crystal; symmetry; system; theory; remark; result
In7GaO12; C2/c; (21-1) surface, ending in 3 O over 2 O, from the bulk band edges; DFT-r2SCAN; -; ionization energy 6.85 eV
Na8Si7O18; R-3m, rhombohedral; V_O center, 18h site at (0.08, 0.92, 0.09); r2SCAN with HSE06 band edges; The perfect crystal gains by a distortion that a defect or a carrier set off in another calculation, so it is probably unstable at 0 K, and these numbers are for the undistorted form; "zero phonon line (hole capture at charge 0) 3.42 eV; relaxation energy (hole capture at charge 0) 1.75 eV; mean phonon energy (hole capture at charge 0) 74 meV; lower bound on the Huang Rhys factor (hole capture at charge 0) 23.6; classical barrier to nonradiative capture (hole capture at charge 0) 0.40 eV; emission peak if radiative (hole capture at charge 0) 1.67 eV"
orthorhombic SiS2; -; Ti_Si center; r2SCAN+rVV10 with HSE06 band edges; -; "unpaired electrons (charge 0) 0.00; unpaired electrons (charge -1) 1"
BiCuOSe; P4/nmm; Ni on Cu's site, in the growth that favours it most; r2SCAN with HSE06 band edges; -; "formation energy with Fermi level at valence band top (charge +1) -0.14 eV; formation energy with Fermi level at valence band top (charge 0) 0.74 eV; formation energy with Fermi level at valence band top (charge -1) 1.82 eV"
AgSnO(AsO4); C2/c, monoclinic; (110)-oriented surface, O-terminated, with AgOAs beneath, from the bulk band edges; DFT-r2SCAN; -; electron affinity 5.86 eV
Zn4CoO5; P3m1; (11-20) surface, ending in Zn4CoO5 over Zn4CoO5, pattern: 1 of 2 that end so; r2SCAN+U; -; "outer atoms move out from slab middle (Co) -0.17 Å; outer atoms move out from slab middle (O) 0.00 Å; outer atoms move out from slab middle (Zn) -0.24 Å"
wurtzite ZnO; -; diffusion of Zn-site Al via Zn vacancies, 1- charge state; CCSD(T) embedded in RPA+; this method missed its lab check; migration barrier (within the (0 0 1) plane) 1.85 eV
SrGaTaO5; C2/c, monoclinic; N_O center, 8f lattice site located at 0.1, 0.2, 0.6; r2SCAN with HSE06 band edges; -; "unpaired electrons (charge +3) 0.00; unpaired electrons (charge +2) 1; unpaired electrons (charge +1) 0.00; unpaired electrons (charge 0) 1; unpaired electrons (charge -1) 0.00"
black P; -; Si_P center, in the growth limit that most favours this defect; r2SCAN+rVV10 with HSE06 band edges; -; "formation energy with Fermi level at valence band top (charge 0) 1.23 eV; formation energy with Fermi level at valence band top (charge -1) 1.26 eV"
HoCuPb; P63mc, hexagonal; (10-12)-oriented surface, Cu-terminated, with Pb beneath; DFT-r2SCAN; -; work function 3.75 eV
YbAu4; I4/m, tetragonal; -; DFT-r2SCAN; -; states at Fermi level with spin-orbit coupling 1.65 per eV per atom
sinoite (Si2N2O); -; H_i-P_Si pair; PBE0; "some electrons of P_Si–H_i(-4) may be the host's own; P_Si–H_i(-4) may not be converged; the host may rearrange around P_Si–H_i(-4); some electrons of P_Si(-3) may be the host's own"; binding energy (positive if they attract) (P_Si(-3) + H_i(-1) → P_Si–H_i(-4)) -0.18 eV
Ca4(CN2)N2; Pnma, orthorhombic; Si_N center, 4c site at fractional coordinates (0.45, 0.25, 0.13), growth optimized for forming this defect; r2SCAN with HSE06 band edges; further charges may be stable; formation energy with Fermi level in mid gap 3.89 eV
TiV7O12; P1, triclinic; -; DFT-r2SCAN; -; net moment 0.00 μB/atom
Ca4TiN4; P-1; Ti vacancy; r2SCAN with HSE06 band edges; -; "transition level above valence band (-1/-2) 1.79 eV; transition level below conduction band (-1/-2) 0.70 eV; transition level above valence band (-2/-4) 2.46 eV; transition level below conduction band (-2/-4) 0.02 eV"
Ba3ZnNb2O9; P-3m1, trigonal; W_Nb center; DFT-HSE06; further charges may be stable; "transition level above valence band (+1/0) 3.74 eV; transition level below conduction band (+1/0) 0.61 eV"